First-principles data

Calculations on magnesium gold oxide (MgAu2O4) [C2221, orthorhombic] with r2SCAN meta-GGA yield a net moment of 0.00 μB/atom.
Calculations on Y3AlS6 [Cmc21] with HSE06+D3 yield a net moment of 0.00 μB/atom.